Computed values

At the r2SCAN+rVV10 level, a ferroelectric Pca2_1 Hf0.5Zr0.5O2(111) film sandwiched between Ru(0001) electrodes under short-circuit conditions (6 cation planes thick, ordered alloy, hcp Ru strained to fit the film, abrupt single-domain model, polarization counted from cubic fluorite, with La in place of all the outermost cations and 1/2 O removed for each outermost cation at its top interface) (remark: not checked against measurements) shows an average electron barrier of the two contacts, poled up minus poled down of -0.24 eV, an energy asymmetry between the polar states, E(P_up) − E(P_down) of -0.19 J m-2 and a top-electrode voltage needed to cancel the built-in energy bias between the two polarities, to first order of 0.28 V.